Within r²SCAN+rVV10 with HSE06 band edges, S on N's site in hexagonal antiperovskite Ba3SbN in P63/mmc (in the growth that favours it most) (remark: further charges may be stable) is found to have a midgap formation energy of 0.43 eV.

A Gd atom occupying a Ca lattice site in calcium thiogallate (CaGa$_{2}$S$_{4}$) in #70 (site 8a at 0.12 0.12 0.12, in the growth that favours it most) was studied in r²SCAN with HSE06 band edges, where its midgap formation energy equals 0.15 eV.

Within r²SCAN with HSE06 band edges, a N atom occupying an O lattice site in Mg$_{2}$OSe in #59 (in the growth that favours it most) is found to have a midgap formation energy of 0.46 eV.

Within r²SCAN with HSE06 band edges, K on Ba's site in Ba4MgSi2N6 in Fddd (site 16g at 0.12 0.12 0.47, in the growth that favours it most) is found to have a midgap formation energy of 1.06 eV.

Within r²SCAN with HSE06 band edges, a La atom occupying a Ba lattice site in Ba$_{4}$RhSbO$_{8}$ in #65 (site 4i at 0 0.35 0, in the growth that favours it most) (remark: further charges may be stable) is found to have a midgap formation energy of 0.83 eV.

Interstitial Zn in ilmenite-type ZnSnO3 in R-3 (in the growth that favours it most) was studied in r²SCAN with HSE06 band edges (remark: further charges may be stable), where its midgap formation energy equals -0.96 eV.

Ge on Mg's site in Mg2GeO4 in Imma (site 4c at 0.25 0.25 0.25, in the growth that favours it most) was studied in r²SCAN with HSE06 band edges (remark: further charges may be stable), where its midgap formation energy equals -1.13 eV.

Within r²SCAN with HSE06 band edges, a Ti atom occupying an Al lattice site in YAG (YAG) (site 16a at 0 0 0, in the growth that favours it most) is found to have a midgap formation energy of -1.08 eV.